InAl2NP2 (space group Imm2)
functional: r²SCAN
longest distance from P to its first shell of neighbours: 2.532 Å

beta-WP2, (100) biaxial strain, ε = -1%
functional: r²SCAN
longest distance from P to its first shell of neighbours: 2.145 Å
strain normal to the (100) plane: 0.672 %

GaAl2BP4 (space group Pmm2), at 4.5 GPa
functional: r²SCAN
longest distance from P to its first shell of neighbours: 2.320 Å
change in volume: -4.052 %

ordered AlP0.5As0.5 (space group Pmc2_1), uniaxially strained by +1% along [100]
functional: r²SCAN
longest distance from P to its first shell of neighbours: 2.390 Å
mean transverse strain: -0.243 %

ordered Ga0.5Al0.5P0.25As0.75 (space group Fmm2), (001) biaxial strain, ε = +0.75%
functional: r²SCAN
longest distance from P to its first shell of neighbours: 2.390 Å
strain normal to the (001) plane: -0.685 %